Relaxed structures from a DFT study of the reaction O-Co(iPr-amd)* + H2S → O-Co(SH)* + HiPr-amd (co-reactant's ligand exchange; following O-H* + Co(iPr-amd)2 → O-Co(iPr-amd)* + HiPr-amd; the grafted Co is bonded to one O and one OH of the surface; iPr-amd = N,N'-diisopropylacetamidinato) on α-cristobalite SiO2(101) with 4.9 single silanols per nm²

They can include metastable forms and reference structures, such as a clean host or a free molecule. Learned potentials proposed many of the starting structures, and made any amorphous part.

A slab (C8CoH34N2O64SSi32, net moment 1 μB), relaxed in r2SCAN+rVV10 with the first 40 atoms held:
142
Lattice="12.8567 0 0 -2.0524 12.6918 0 0 0 27.5" pbc="T T F"
H 7.08 2.814 6
H 3.353 5.987 6
H -0.375 9.16 6
H 8.755 12.333 6
H 1.73 0.184 6.474
H 10.859 3.357 6.474
H 7.132 6.53 6.474
H 3.405 9.703 6.474
O 5.86 1.102 7.332
O 2.133 4.275 7.332
O 11.262 7.448 7.332
O 7.535 10.621 7.332
Si 6.589 2.542 7.355
Si 2.862 5.715 7.355
Si -0.866 8.888 7.355
Si 8.264 12.061 7.355
Si 2.254 0.294 7.843
O 9.266 0.518 7.774
Si 11.383 3.467 7.843
O 5.539 3.691 7.774
Si 7.656 6.64 7.843
O 1.812 6.864 7.774
Si 3.929 9.813 7.843
O 10.942 10.037 7.774
O 0 2.816 7.898
O 9.129 5.989 7.898
O 5.402 9.162 7.898
O 1.675 12.335 7.898
Si 5.232 0.017 8.345
O 2.383 1.84 8.29
Si 1.505 3.19 8.345
O 11.512 5.013 8.29
Si 10.634 6.363 8.345
O 7.785 8.186 8.29
Si 6.907 9.536 8.345
O 4.058 11.358 8.29
O 7.806 2.577 8.414
O 4.078 5.75 8.414
O 0.351 8.923 8.414
O 9.48 12.096 8.414
Si 9.099 1.718 8.85
O 10.407 2.669 8.867
Si 5.379 4.891 8.852
O 6.68 5.85 8.864
Si 1.652 8.068 8.86
O 2.958 9.016 8.862
Si 10.78 11.24 8.858
O -0.776 12.195 8.863
O 5.26 0.674 9.809
O 1.536 3.801 9.84
O 10.652 6.989 9.832
O 6.932 10.185 9.82
O 8.852 1.145 10.341
O 5.2 4.316 10.35
O 1.472 7.525 10.375
O 10.582 10.698 10.369
Si 4.557 0.402 11.231
O 5.49 8.496 11.22
O 1.76 11.665 11.191
O 0.026 2.175 11.253
Si 0.872 3.56 11.287
O 9.214 5.313 11.262
Si 9.992 6.735 11.276
Si 6.262 9.92 11.254
O 3.539 1.614 11.544
O -0.115 4.801 11.607
O 8.971 7.942 11.615
O 5.217 11.104 11.6
Si 9.355 1.32 11.867
Si 5.653 4.515 11.891
Si 1.922 7.758 11.918
Si 11.076 10.883 11.906
O 10.823 0.683 12.028
O -0.309 10.293 12.124
O 7.128 3.92 12.161
O 3.398 7.143 12.183
O 5.746 0.476 12.336
O 9.485 2.876 12.281
O 5.76 6.084 12.271
O 2.03 9.303 12.341
O -1.714 12.446 12.341
Si 12.34 1.121 12.36
O 2.009 3.531 12.437
Si 8.681 4.272 12.395
O 11.153 6.758 12.403
Si 4.957 7.475 12.365
O 7.421 9.947 12.382
Si 1.235 10.731 12.446
Si 8.745 9.085 12.741
Si 4.968 12.265 12.694
O 8.325 0.516 12.834
Si 3.359 2.682 12.752
O 4.592 3.733 12.82
Si -0.367 5.913 12.755
O 10.019 10.07 12.84
O 0.879 6.94 12.858
O 12.45 1.877 13.802
O 5.247 8.181 13.821
O 1.473 11.497 13.801
O 8.923 4.946 13.862
H 3.237 0.925 14.113
H 6.175 8.16 14.107
O 4.564 11.524 14.117
O 3.226 1.898 14.16
H 9.839 4.928 14.172
O -0.699 5.168 14.168
O 8.362 8.375 14.163
H 4.875 10.613 14.209
H -0.361 4.27 14.267
H 8.759 7.517 14.346
H 0.07 1.417 14.501
H 6.6 1.79 14.625
H -0.699 12.614 14.985
H 1.868 8.917 15.103
H 3.786 8.709 15.228
Co 2.766 11.726 15.261
C 6.479 2.272 15.598
H 5.504 2.761 15.596
H 7.256 3.035 15.691
H -0.176 10.278 15.653
H 8.139 0.063 15.798
S 2.834 9.376 15.92
C 1.216 0.22 16.029
H 1.498 1.269 16.139
H 0.164 0.092 16.303
N 5.543 0.229 16.619
N 1.453 12.188 16.611
C 7.953 0.576 16.743
C 6.582 1.241 16.724
C -0.341 10.555 16.697
H 8.738 1.322 16.885
H -1.396 10.401 16.928
C 0.048 12.015 16.9
C 4.32 0.399 17.131
H 0.253 9.9 17.335
H 5.963 12.536 17.55
H 3.977 2.444 17.625
H 6.451 1.769 17.678
H -0.127 12.273 17.953
C 3.942 1.466 18.11
H 2.936 1.313 18.494
H 4.639 1.489 18.949

A slab (C8CoH34N2O64SSi32, net moment 3 μB), relaxed in r2SCAN+rVV10 with the first 40 atoms held:
142
Lattice="12.8567 0 0 -2.0524 12.6918 0 0 0 27.5" pbc="T T F"
H 7.08 2.814 6
H 3.353 5.987 6
H -0.375 9.16 6
H 8.755 12.333 6
H 1.73 0.184 6.474
H 10.859 3.357 6.474
H 7.132 6.53 6.474
H 3.405 9.703 6.474
O 5.86 1.102 7.332
O 2.133 4.275 7.332
O 11.262 7.448 7.332
O 7.535 10.621 7.332
Si 6.589 2.542 7.355
Si 2.862 5.715 7.355
Si -0.866 8.888 7.355
Si 8.264 12.061 7.355
Si 2.254 0.294 7.843
O 9.266 0.518 7.774
Si 11.383 3.467 7.843
O 5.539 3.691 7.774
Si 7.656 6.64 7.843
O 1.812 6.864 7.774
Si 3.929 9.813 7.843
O 10.942 10.037 7.774
O 0 2.816 7.898
O 9.129 5.989 7.898
O 5.402 9.162 7.898
O 1.675 12.335 7.898
Si 5.232 0.017 8.345
O 2.383 1.84 8.29
Si 1.505 3.19 8.345
O 11.512 5.013 8.29
Si 10.634 6.363 8.345
O 7.785 8.186 8.29
Si 6.907 9.536 8.345
O 4.058 11.358 8.29
O 7.806 2.577 8.414
O 4.078 5.75 8.414
O 0.351 8.923 8.414
O 9.48 12.096 8.414
Si 9.101 1.719 8.85
O 10.407 2.67 8.866
Si 5.378 4.891 8.854
O 6.68 5.849 8.864
Si 1.651 8.068 8.86
O 2.959 9.015 8.862
Si 10.779 11.239 8.857
O -0.776 12.194 8.863
O 5.266 0.665 9.817
O 1.531 3.811 9.834
O 10.649 6.988 9.832
O 6.952 10.17 9.823
O 8.863 1.149 10.343
O 5.19 4.326 10.357
O 1.464 7.536 10.378
O 10.569 10.693 10.364
Si 4.562 0.38 11.239
O 0.028 2.172 11.242
O 5.488 8.487 11.224
Si 6.266 9.91 11.248
O 1.748 11.651 11.161
Si 0.862 3.564 11.277
O 9.195 5.319 11.258
Si 9.981 6.737 11.274
O 3.55 1.594 11.565
O -0.131 4.8 11.6
O 8.963 7.947 11.61
O 5.228 11.107 11.555
Si 9.354 1.331 11.872
Si 5.633 4.512 11.904
Si 1.904 7.764 11.924
Si 11.06 10.882 11.9
O 10.824 0.705 12.052
O -0.326 10.282 12.112
O 7.113 3.925 12.166
O 3.381 7.152 12.186
O 9.473 2.887 12.286
O 5.732 6.079 12.302
O -1.715 12.445 12.326
O 5.737 0.412 12.364
Si 12.35 1.126 12.362
O 2.006 3.544 12.417
Si 8.665 4.281 12.395
O 11.138 6.754 12.405
Si 4.94 7.477 12.373
O 2.012 9.307 12.361
O 7.408 9.939 12.393
Si 1.212 10.736 12.422
Si 8.737 9.081 12.746
Si 4.993 12.231 12.69
O 8.32 0.521 12.827
Si 3.335 2.674 12.756
O 4.58 3.714 12.828
Si -0.381 5.908 12.753
O 10.005 10.075 12.84
O 0.863 6.938 12.857
O 12.483 1.871 13.808
O 5.214 8.201 13.827
O 1.451 11.536 13.761
O 8.906 4.963 13.859
H 6.136 8.161 14.128
H 4.991 10.511 14.112
O 4.681 11.428 14.099
H 3.222 0.942 14.155
O 3.11 1.908 14.163
H 9.818 4.929 14.181
O -0.706 5.159 14.164
O 8.365 8.361 14.164
H -0.381 4.255 14.256
H 8.747 7.492 14.329
H 0.243 1.485 14.439
H 6.435 1.899 14.594
H -0.859 12.424 15.056
Co 2.726 11.559 15.226
H 3.672 8.627 15.29
H 5.279 2.882 15.481
H 1.754 8.892 15.528
C 6.244 2.38 15.557
H 7.022 3.131 15.717
H -0.38 10.086 15.789
H 7.872 0.165 15.891
C 1.001 0.026 16.093
S 2.874 9.328 16.13
H 1.258 1.082 16.216
H 10.744 12.579 16.313
N 5.216 0.333 16.454
C 6.238 1.342 16.678
N 1.223 12.022 16.675
C 7.605 0.68 16.816
C -0.545 10.383 16.829
H 8.376 1.426 17.024
C -0.172 11.851 17.002
C 4.02 0.343 17.064
H -1.596 10.213 17.068
H 0.064 9.751 17.478
H 6.026 1.864 17.62
H 3.652 2.388 17.561
H 5.549 12.639 17.625
C 3.609 1.407 18.039
H -0.37 12.13 18.048
H 2.598 1.246 18.405
H 4.285 1.432 18.896

A slab (C8CoH34N2O64SSi32, net moment 1 μB), relaxed in r2SCAN+rVV10 with the first 40 atoms held:
142
Lattice="12.8567 0 0 -2.0524 12.6918 0 0 0 27.5" pbc="T T F"
H 7.08 2.814 6
H 3.353 5.987 6
H -0.375 9.16 6
H 8.755 12.333 6
H 1.73 0.184 6.474
H 10.859 3.357 6.474
H 7.132 6.53 6.474
H 3.405 9.703 6.474
O 5.86 1.102 7.332
O 2.133 4.275 7.332
O 11.262 7.448 7.332
O 7.535 10.621 7.332
Si 6.589 2.542 7.355
Si 2.862 5.715 7.355
Si -0.866 8.888 7.355
Si 8.264 12.061 7.355
Si 2.254 0.294 7.843
O 9.266 0.518 7.774
Si 11.383 3.467 7.843
O 5.539 3.691 7.774
Si 7.656 6.64 7.843
O 1.812 6.864 7.774
Si 3.929 9.813 7.843
O 10.942 10.037 7.774
O 0 2.816 7.898
O 9.129 5.989 7.898
O 5.402 9.162 7.898
O 1.675 12.335 7.898
Si 5.232 0.017 8.345
O 2.383 1.84 8.29
Si 1.505 3.19 8.345
O 11.512 5.013 8.29
Si 10.634 6.363 8.345
O 7.785 8.186 8.29
Si 6.907 9.536 8.345
O 4.058 11.358 8.29
O 7.806 2.577 8.414
O 4.078 5.75 8.414
O 0.351 8.923 8.414
O 9.48 12.096 8.414
Si 9.104 1.72 8.852
O 10.407 2.673 8.867
Si 5.377 4.892 8.857
O 6.68 5.848 8.864
Si 1.649 8.063 8.854
O 2.954 9.017 8.863
Si 10.784 11.238 8.861
O -0.776 12.199 8.861
O 5.191 0.667 9.822
O 1.538 3.859 9.807
O 10.644 6.998 9.828
O 6.958 10.179 9.818
O 1.454 7.469 10.344
O 8.896 1.154 10.355
O 5.196 4.339 10.368
O 10.624 10.682 10.371
O 0.086 2.173 11.178
Si 0.851 3.603 11.236
O 5.458 8.526 11.21
Si 6.255 9.936 11.237
Si 4.544 0.442 11.287
O 9.179 5.35 11.262
Si 9.973 6.765 11.27
O 1.746 11.71 11.329
O 5.228 11.152 11.516
O -0.195 4.795 11.556
O 8.964 7.984 11.602
O 3.547 1.65 11.677
Si 9.383 1.357 11.886
Si 5.641 4.555 11.912
Si 1.909 7.706 11.881
Si -1.761 10.895 11.915
O 10.864 0.776 12.109
O 3.388 7.095 12.14
O 7.11 3.951 12.193
O 2.036 9.258 12.243
O -0.305 10.296 12.214
O 5.789 0.527 12.334
Si 12.41 1.165 12.338
O 9.463 2.916 12.292
O 5.768 6.126 12.286
O -1.684 12.469 12.291
O 1.995 3.652 12.371
Si 8.662 4.314 12.405
O 11.131 6.778 12.4
Si 4.925 7.499 12.354
O 7.393 9.965 12.386
Si 1.262 10.671 12.515
Si 4.997 12.279 12.646
Si -0.402 5.9 12.725
Si 8.733 9.12 12.737
O 8.359 0.516 12.833
Si 3.302 2.792 12.805
O 0.867 6.896 12.827
O 9.997 10.118 12.833
O 4.583 3.787 12.862
O -0.245 1.935 13.765
O 5.16 8.245 13.803
O 8.922 4.996 13.866
O 1.579 11.239 13.944
H 4.721 10.501 13.984
O 4.593 11.461 14.025
H 0.66 1.901 14.112
O -0.736 5.135 14.127
H 6.085 8.239 14.094
O 2.878 2.202 14.242
H -0.452 4.213 14.187
H 9.846 4.987 14.156
O 8.366 8.399 14.157
H 8.737 7.524 14.311
H 7.344 1.997 14.69
H 3.27 1.475 14.779
H -0.81 12.541 15.037
Co 2.848 11.959 15.143
H 6.216 12.458 15.648
C 7.293 2.358 15.719
H 6.502 3.109 15.768
H 2.613 9.126 15.863
C 1.148 0.254 16.048
H 1.074 1.34 15.996
H 8.242 2.841 15.958
H 4.515 9.434 16.028
N 3.595 0.264 16.205
H 0.386 10.505 16.184
N 5.743 0.576 16.327
S 3.395 10.01 16.509
H -1.828 12.565 16.487
C 8.131 0.168 16.652
C 7.01 1.199 16.673
C 4.594 0.872 16.886
C 0.305 12.541 16.874
H 9.069 0.628 16.966
C 0.294 11.037 17.133
H 5.858 12.032 17.33
H -0.644 10.743 17.608
H 6.944 1.594 17.694
H 2.299 0.356 17.846
H 1.112 10.743 17.793
C 4.39 1.757 18.077
H 3.388 2.184 18.066
H 5.11 2.573 18.079
H 4.513 1.2 19.01

A slab (C8CoH34N2O64SSi32, net moment 1 μB), relaxed in r2SCAN+rVV10 with the first 40 atoms held:
142
Lattice="12.8567 0 0 -2.0524 12.6918 0 0 0 27.5" pbc="T T F"
H 7.08 2.814 6
H 3.353 5.987 6
H -0.375 9.16 6
H 8.755 12.333 6
H 1.73 0.184 6.474
H 10.859 3.357 6.474
H 7.132 6.53 6.474
H 3.405 9.703 6.474
O 5.86 1.102 7.332
O 2.133 4.275 7.332
O 11.262 7.448 7.332
O 7.535 10.621 7.332
Si 6.589 2.542 7.355
Si 2.862 5.715 7.355
Si -0.866 8.888 7.355
Si 8.264 12.061 7.355
Si 2.254 0.294 7.843
O 9.266 0.518 7.774
Si 11.383 3.467 7.843
O 5.539 3.691 7.774
Si 7.656 6.64 7.843
O 1.812 6.864 7.774
Si 3.929 9.813 7.843
O 10.942 10.037 7.774
O 0 2.816 7.898
O 9.129 5.989 7.898
O 5.402 9.162 7.898
O 1.675 12.335 7.898
Si 5.232 0.017 8.345
O 2.383 1.84 8.29
Si 1.505 3.19 8.345
O 11.512 5.013 8.29
Si 10.634 6.363 8.345
O 7.785 8.186 8.29
Si 6.907 9.536 8.345
O 4.058 11.358 8.29
O 7.806 2.577 8.414
O 4.078 5.75 8.414
O 0.351 8.923 8.414
O 9.48 12.096 8.414
Si 9.106 1.72 8.854
O 10.407 2.676 8.866
Si 5.377 4.893 8.858
O 6.68 5.847 8.864
Si 1.649 8.062 8.852
O 2.954 9.017 8.863
Si 10.783 11.238 8.86
O -0.777 12.199 8.861
O 5.201 0.673 9.822
O 1.518 3.865 9.802
O 10.644 7.005 9.825
O 6.954 10.177 9.819
O 1.456 7.448 10.333
O 8.924 1.156 10.363
O 5.191 4.348 10.372
O 10.616 10.676 10.366
O 0.073 2.2 11.218
Si 0.836 3.631 11.236
O 5.445 8.541 11.227
Si 6.251 9.947 11.24
Si 4.536 0.457 11.281
O 9.165 5.37 11.254
Si 9.962 6.784 11.263
O 1.715 11.737 11.301
O 5.231 11.17 11.515
O -0.208 4.825 11.554
O 8.954 8.005 11.586
O 3.553 1.682 11.66
Si 9.388 1.376 11.901
Si 5.633 4.569 11.917
Si 1.904 7.713 11.867
Si 11.091 10.898 11.908
O 10.866 0.807 12.178
O 7.104 3.967 12.197
O 3.378 7.101 12.152
O 2.037 9.273 12.179
O -0.311 10.293 12.201
O 5.767 0.512 12.35
O 9.458 2.941 12.287
O 1.999 3.703 12.348
O 5.759 6.14 12.293
O -1.686 12.474 12.267
Si 12.424 1.175 12.377
Si 8.655 4.336 12.401
O 11.113 6.801 12.401
Si 4.914 7.511 12.367
O 7.387 9.978 12.391
Si 1.258 10.677 12.477
Si -0.416 5.93 12.723
Si 8.728 9.13 12.733
Si 4.998 12.288 12.654
O 8.345 0.545 12.836
Si 3.286 2.82 12.791
O 0.852 6.928 12.824
O 9.992 10.128 12.833
O 4.581 3.799 12.872
O -0.177 1.9 13.818
O 5.141 8.252 13.821
O 8.919 5.023 13.859
O 1.6 11.218 13.907
H 4.765 10.501 13.995
O 4.626 11.46 14.039
H 0.755 1.94 14.095
H 9.843 5.015 14.149
O -0.753 5.172 14.129
H 6.065 8.248 14.117
O 8.365 8.397 14.148
O 2.816 2.216 14.206
H -0.419 4.272 14.227
H 8.732 7.517 14.291
H 7.078 2.321 14.546
H 3.262 1.522 14.784
H -0.658 12.629 14.835
Co 2.853 11.991 15.085
H 8.502 2.623 15.549
C 7.436 2.388 15.574
H -0.26 11.168 15.707
H 7.807 0.309 15.825
H 3.958 9.176 15.804
H 2.046 9.46 15.809
C -0.607 12.194 15.831
N 3.675 0.476 16.04
N 5.829 0.609 16.148
H 6.922 3.224 16.055
C 7.199 1.074 16.317
H -1.609 12.182 16.263
S 3.102 10.008 16.44
C 2.397 0.276 16.732
C 4.725 1.096 16.652
H 1.956 1.268 16.922
H 5.252 3.003 17.459
C 4.578 2.176 17.678
H 3.557 2.552 17.688
C 7.652 1.141 17.774
H 8.733 1.284 17.815
H 0.933 11.253 17.907
C 0.505 12.245 18.067
H 7.41 0.215 18.298
H 7.19 1.972 18.309
H -0.467 12.116 18.548
H 4.821 1.809 18.677
H 3.205 0.094 18.758

A slab (C8CoH34N2O64SSi32, net moment 3 μB), relaxed in r2SCAN+rVV10 with the first 40 atoms held:
142
Lattice="12.8567 0 0 -2.0524 12.6918 0 0 0 27.5" pbc="T T F"
H 7.08 2.814 6
H 3.353 5.987 6
H -0.375 9.16 6
H 8.755 12.333 6
H 1.73 0.184 6.474
H 10.859 3.357 6.474
H 7.132 6.53 6.474
H 3.405 9.703 6.474
O 5.86 1.102 7.332
O 2.133 4.275 7.332
O 11.262 7.448 7.332
O 7.535 10.621 7.332
Si 6.589 2.542 7.355
Si 2.862 5.715 7.355
Si -0.866 8.888 7.355
Si 8.264 12.061 7.355
Si 2.254 0.294 7.843
O 9.266 0.518 7.774
Si 11.383 3.467 7.843
O 5.539 3.691 7.774
Si 7.656 6.64 7.843
O 1.812 6.864 7.774
Si 3.929 9.813 7.843
O 10.942 10.037 7.774
O 0 2.816 7.898
O 9.129 5.989 7.898
O 5.402 9.162 7.898
O 1.675 12.335 7.898
Si 5.232 0.017 8.345
O 2.383 1.84 8.29
Si 1.505 3.19 8.345
O 11.512 5.013 8.29
Si 10.634 6.363 8.345
O 7.785 8.186 8.29
Si 6.907 9.536 8.345
O 4.058 11.358 8.29
O 7.806 2.577 8.414
O 4.078 5.75 8.414
O 0.351 8.923 8.414
O 9.48 12.096 8.414
Si 5.382 4.897 8.849
Si 9.106 1.718 8.852
O 10.406 2.675 8.866
O 6.681 5.853 8.863
Si 1.65 8.064 8.853
O 2.954 9.019 8.862
Si 10.78 11.235 8.853
O -0.778 12.196 8.862
O 5.233 0.663 9.827
O 1.492 3.817 9.835
O 10.646 7.012 9.818
O 6.943 10.193 9.816
O 1.471 7.466 10.342
O 10.585 10.632 10.337
O 8.911 1.136 10.35
O 5.224 4.341 10.358
O 5.467 8.531 11.205
Si 6.266 9.937 11.246
Si 4.541 0.436 11.268
O 0.035 2.203 11.316
Si 0.832 3.612 11.295
O 9.214 5.349 11.261
Si 9.982 6.777 11.262
O 1.692 11.732 11.254
O 3.584 1.683 11.632
O -0.158 4.843 11.635
O 8.95 7.976 11.592
O 5.233 11.137 11.578
Si 9.399 1.343 11.882
Si 5.691 4.581 11.889
Si 1.944 7.734 11.869
Si 11.089 10.848 11.865
O 10.855 0.714 12.137
O 3.413 7.103 12.141
O -0.311 10.219 12.106
O 7.15 3.958 12.186
O 2.082 9.299 12.183
O -1.659 12.424 12.193
O 9.505 2.906 12.256
O 5.812 6.148 12.267
O 5.734 0.441 12.384
Si 12.406 1.09 12.397
O 2.007 3.63 12.408
Si 8.711 4.302 12.397
O 11.143 6.823 12.382
Si 4.952 7.509 12.358
O 7.408 9.962 12.389
Si 1.225 10.666 12.419
Si 8.74 9.106 12.737
Si 5.009 12.274 12.693
O 8.33 0.563 12.831
Si 3.354 2.815 12.771
O 4.615 3.831 12.826
Si -0.385 5.985 12.771
O 0.902 6.965 12.844
O 10.013 10.093 12.822
O 5.173 8.24 13.808
O -0.262 1.653 13.907
O 8.975 4.95 13.869
O 1.482 11.264 13.856
H 6.081 8.204 14.144
O 4.657 11.519 14.133
H 0.64 1.671 14.248
O 3.098 2.191 14.242
H 9.895 4.931 14.177
O -0.759 5.347 14.212
O 8.378 8.394 14.159
H 4.828 10.565 14.163
H 6.454 2.324 14.287
H 8.819 7.564 14.365
H 3.907 1.865 14.756
H -0.042 5.013 14.782
Co 2.752 12.151 14.884
H 2.487 5.592 15.164
H 6.734 4.416 15.322
C 6.341 2.304 15.376
H 2.325 3.667 15.372
H 5.018 4.031 15.493
H 7.915 0.827 15.623
N 5.262 1.327 15.594
H 8.476 2.504 15.648
C 6.023 3.739 15.801
C 7.672 1.834 15.961
S 1.877 4.765 16.03
H 0.907 10.148 16.542
H -0.498 12.285 16.584
C 4.767 0.968 16.805
N 2.166 12.463 16.759
H 6.111 3.883 16.878
H 7.648 1.831 17.054
C 1.249 10.383 17.553
C -0.126 12.49 17.59
H 1.945 0.881 17.733
H 2.246 9.96 17.685
C 1.271 11.892 17.749
H 4.224 2.752 17.834
C 4.79 1.838 18.023
H 5.81 2.137 18.261
H 0.574 9.91 18.268
H -0.822 12.059 18.313
H 1.639 12.106 18.762
H 4.364 1.33 18.884

A slab (C8CoH32N2O64Si32, net moment 3 μB), relaxed in r2SCAN+rVV10 with the first 40 atoms held:
139
Lattice="12.8567 0 0 -2.0524 12.6918 0 0 0 27.5" pbc="T T F"
H 7.08 2.814 6
H 3.353 5.987 6
H -0.375 9.16 6
H 8.755 12.333 6
H 1.73 0.184 6.474
H 10.859 3.357 6.474
H 7.132 6.53 6.474
H 3.405 9.703 6.474
O 5.86 1.102 7.332
O 2.133 4.275 7.332
O 11.262 7.448 7.332
O 7.535 10.621 7.332
Si 6.589 2.542 7.355
Si 2.862 5.715 7.355
Si -0.866 8.888 7.355
Si 8.264 12.061 7.355
Si 2.254 0.294 7.843
O 9.266 0.518 7.774
Si 11.383 3.467 7.843
O 5.539 3.691 7.774
Si 7.656 6.64 7.843
O 1.812 6.864 7.774
Si 3.929 9.813 7.843
O 10.942 10.037 7.774
O 0 2.816 7.898
O 9.129 5.989 7.898
O 5.402 9.162 7.898
O 1.675 12.335 7.898
Si 5.232 0.017 8.345
O 2.383 1.84 8.29
Si 1.505 3.19 8.345
O 11.512 5.013 8.29
Si 10.634 6.363 8.345
O 7.785 8.186 8.29
Si 6.907 9.536 8.345
O 4.058 11.358 8.29
O 7.806 2.577 8.414
O 4.078 5.75 8.414
O 0.351 8.923 8.414
O 9.48 12.096 8.414
Si 9.107 1.719 8.853
O 10.406 2.676 8.865
Si 5.38 4.896 8.851
O 6.681 5.851 8.862
Si 1.649 8.064 8.853
O 2.954 9.018 8.862
Si 10.78 11.236 8.855
O -0.778 12.195 8.862
O 5.221 0.66 9.829
O 1.52 3.823 9.827
O 10.647 6.999 9.827
O 6.941 10.187 9.818
O 1.457 7.465 10.339
O 10.579 10.653 10.346
O 8.923 1.144 10.356
O 5.21 4.345 10.36
O 0.036 2.177 11.248
O 5.457 8.522 11.201
Si 6.255 9.927 11.245
Si 4.53 0.432 11.272
Si 0.834 3.588 11.264
O 9.187 5.346 11.257
Si 9.974 6.765 11.267
O 1.692 11.719 11.258
O 3.568 1.672 11.645
O -0.179 4.809 11.581
O 8.953 7.972 11.597
O 5.224 11.131 11.57
Si 9.391 1.354 11.893
Si 5.656 4.577 11.898
Si 1.919 7.718 11.873
Si 11.074 10.857 11.88
O 3.393 7.1 12.133
O -0.327 10.229 12.116
O 10.855 0.752 12.173
O 7.117 3.955 12.193
O 2.048 9.28 12.204
O -1.678 12.429 12.236
O 9.477 2.917 12.277
O 5.786 6.143 12.282
O 5.731 0.437 12.382
Si 12.414 1.116 12.384
O 1.974 3.607 12.407
Si 8.674 4.311 12.398
O 11.128 6.786 12.4
Si 4.929 7.508 12.359
O 7.397 9.953 12.389
Si 1.214 10.663 12.429
Si -0.396 5.928 12.734
Si 8.729 9.1 12.741
Si 5.002 12.267 12.687
O 8.325 0.553 12.826
Si 3.324 2.799 12.795
O 4.581 3.822 12.83
O 0.871 6.925 12.825
O 9.996 10.095 12.828
O 5.147 8.257 13.801
O -0.191 1.777 13.853
O 8.933 4.978 13.866
O 1.476 11.267 13.86
H 6.052 8.213 14.145
H 4.819 10.548 14.145
O 4.657 11.505 14.124
H 0.711 1.704 14.196
O 3.039 2.17 14.25
H 9.856 4.972 14.159
O -0.747 5.196 14.15
O 8.368 8.382 14.16
H 6.304 2.347 14.284
H -0.322 4.349 14.325
H 8.765 7.523 14.335
H 3.81 1.836 14.792
Co 2.76 12.12 14.896
C 6.255 2.309 15.377
H 6.555 4.439 15.355
H 7.906 0.903 15.526
H 8.392 2.603 15.483
N 5.234 1.283 15.641
H 4.863 3.973 15.558
C 5.887 3.722 15.837
C 7.645 1.905 15.868
H 0.808 10.149 16.586
N 2.299 12.328 16.821
C 4.881 0.841 16.873
H 5.997 3.847 16.915
H -0.245 11.517 16.933
H 7.712 1.921 16.958
C 0.485 10.836 17.372
H 3.074 9.962 17.808
C 1.683 11.605 17.915
C 5.031 1.636 18.134
H 4.343 2.483 18.118
H 6.037 2.042 18.215
H 0.001 10.262 18.164
C 2.699 10.664 18.557
H 1.324 12.312 18.674
H 4.827 1.033 19.015
H 3.551 11.217 18.958
H 2.244 10.09 19.367

A slab (CoH16O64SSi32, net moment 1 μB), relaxed in r2SCAN+rVV10 with the first 40 atoms held:
114
Lattice="12.8567 0 0 -2.0524 12.6918 0 0 0 27.5" pbc="T T F"
H 7.08 2.814 6
H 3.353 5.987 6
H -0.375 9.16 6
H 8.755 12.333 6
H 1.73 0.184 6.474
H 10.859 3.357 6.474
H 7.132 6.53 6.474
H 3.405 9.703 6.474
O 5.86 1.102 7.332
O 2.133 4.275 7.332
O 11.262 7.448 7.332
O 7.535 10.621 7.332
Si 6.589 2.542 7.355
Si 2.862 5.715 7.355
Si -0.866 8.888 7.355
Si 8.264 12.061 7.355
Si 2.254 0.294 7.843
O 9.266 0.518 7.774
Si 11.383 3.467 7.843
O 5.539 3.691 7.774
Si 7.656 6.64 7.843
O 1.812 6.864 7.774
Si 3.929 9.813 7.843
O 10.942 10.037 7.774
O 0 2.816 7.898
O 9.129 5.989 7.898
O 5.402 9.162 7.898
O 1.675 12.335 7.898
Si 5.232 0.017 8.345
O 2.383 1.84 8.29
Si 1.505 3.19 8.345
O 11.512 5.013 8.29
Si 10.634 6.363 8.345
O 7.785 8.186 8.29
Si 6.907 9.536 8.345
O 4.058 11.358 8.29
O 7.806 2.577 8.414
O 4.078 5.75 8.414
O 0.351 8.923 8.414
O 9.48 12.096 8.414
Si 9.111 1.726 8.835
Si 10.774 11.237 8.85
O 10.409 2.681 8.863
Si 5.374 4.891 8.859
O 6.679 5.844 8.863
Si 1.645 8.064 8.857
O 2.955 9.014 8.864
O -0.774 12.188 8.863
O 1.54 3.83 9.822
O 10.643 7.013 9.821
O 6.942 10.128 9.848
O 5.322 0.593 9.864
O 8.945 1.142 10.327
O 10.508 10.684 10.338
O 5.166 4.318 10.357
O 1.41 7.501 10.35
O 1.713 11.585 11.125
O 0.071 2.156 11.208
O 9.133 5.4 11.228
Si 4.566 0.281 11.253
Si 0.877 3.561 11.263
Si 9.975 6.783 11.269
O 5.479 8.474 11.295
Si 6.308 9.858 11.302
O 3.61 1.526 11.593
O -0.133 4.763 11.62
O 8.995 8.011 11.633
O 5.336 11.121 11.635
Si 9.437 1.436 11.835
Si 5.633 4.496 11.902
Si 1.879 7.698 11.89
Si 11.033 10.881 11.856
O -0.382 10.192 11.99
O 10.867 0.773 12.147
O 7.118 3.895 12.103
O 3.353 7.073 12.073
O 9.551 2.999 12.178
O -1.652 12.445 12.233
O 5.71 6.052 12.32
O 1.973 9.252 12.31
Si 1.126 10.64 12.343
Si 12.429 1.128 12.363
O 2.046 3.517 12.379
Si 8.649 4.335 12.353
O 11.14 6.734 12.383
Si 4.885 7.44 12.412
O 5.66 0.149 12.511
O 7.424 9.894 12.464
Si 3.354 2.639 12.749
Si 5.136 12.287 12.707
O 8.309 0.722 12.761
O 4.617 3.645 12.838
Si -0.401 5.881 12.763
Si 8.795 9.096 12.825
O 0.858 6.891 12.852
O 9.998 10.166 12.859
O 1.258 11.473 13.711
O -0.203 1.822 13.82
O 8.81 4.963 13.836
O 5.112 8.092 13.871
H 3.085 0.882 14.101
O 3.035 1.853 14.136
H 0.687 1.76 14.19
H 9.705 5.1 14.172
O -0.751 5.16 14.176
Co 3.022 11.443 14.234
H -0.435 4.261 14.314
O 8.719 8.427 14.288
O 4.987 11.703 14.261
H 8.114 7.695 14.432
H 4.373 8.484 14.378
H 5.551 10.977 14.558
H 1.817 9.288 15.331
S 3.016 9.821 15.635
